## surface-hydroxylated m-HfO₂(001) (7.6 OH_br/nm²), C atom (in C12H29N3Ta; bonded to 3 H and C; one of 7 alike) of the adsorbed product of the step O-H* + Ta(NtBu)(NEt2)3 → O-Ta(NtBu)(NEt2)2* + HNEt2, surface coverage 0.95 nm⁻²
HSE06 ΔSCF on r2SCAN+rVV10 geometries results
remark: its lab check passed, but had no case like this; the product may have lower forms
C 1s BE (vs. E_vac of the adsorbate-free surface, one-point calibration to experiment): 289.57 eV

## gaseous PH2(NiPr2), name: (diisopropylamino)phosphine
PBE0-D3(BJ)//ωB97X-D3(BJ) results
remark: not checked against measurements
IP_vert: 7.95 eV

## the reaction CH3OH* → CH3O* + H* on Ru(0001) precovered with 1.3 cod per nm², 1.59 nm² cell, cod: 1,5-cyclooctadiene
rev-vdW-DF2 results
d_TS(O-H), breaking bond: 1.42 Å
ν‡ (magnitude of the imaginary frequency, fixed slab): 994 cm^-1
net QTAIM charge on the adsorbate in the transition state: -0.40 e
ZPE correction to E_a,fwd: -0.23 eV

## rhodium incorporated at one Si lattice site 1.9 Å beneath the TaSi₂(101̄2) surface (Si-terminated)
r2SCAN+rVV10 on rescaled rev-vdW-DF2 geometries results
remark: the same calculation in rev-vdW-DF2 missed its lab check on pure metals
Rh_Si defect formation energy with chemical potentials from solid Rh and solid Si: 0.83 eV
segregation energy E_seg with respect to the same type of site at a depth of 4.2 Å (negative if this site is favoured): -0.43 eV

## N2 adsorbed on Rh(111) precovered with 1.9 (Cp) per nm², 1.57 nm² cell
rev-vdW-DF2 results
remark: this method missed its lab check on clean surfaces
adsorption energy ΔE_ads (exothermic negative): -0.63 eV

## polar orthorhombic (Pca21) Hf0.5Zr0.5O2 with Be on 3.12% of the cation sites and compensating vacancies on 1.56% of the O sites, clamped to the polar phase's (111) plane at 0% biaxial strain, in its own lowest orientation, one quasi-random Zr16Hf15BeO63 cell
r2SCAN+rVV10 results
volume/cation: 33.58 Å3
average in-plane normal stress, (σ_1 + σ_2)/2, tension positive: 0.3 GPa

## nickel monosilicide in #62, randomly distributed substitutional Mg on Si sites, 3.1 defects per 100 lattice sites, i.e. 6% of the Si sublattice, static lattice, directionally averaged
LDA + Kubo-Greenwood on PBEsol geometries results
remark: over 15% unsure, as the sampled cells differ
residual resistivity ρ_0: 22.5 μΩ-cm
residual electrical resistivity normalized by defect concentration: 7.2 μΩ cm per % of sites

## amorphous oxide of In and Ga in the atomic ratio 1:2, O atom (bonded to 1 In and 2 Ga; 2.63 Å from the defect) at an O vacancy with one H 4.3 Å away (charge +1; as H on metal; the missing O was bonded to 1 In and 2 Ga; the metals nearest to the vacant site are Ga at 1.9 Å, In at 2.0 Å, Ga at 2.3 Å, In at 2.9 Å and Ga at 3.5 Å)
HSE06 on r2SCAN geometries results
remark: such values missed their lab check; a learned potential made the glass
NQCC C_Q for ¹⁷O: 6.77 MHz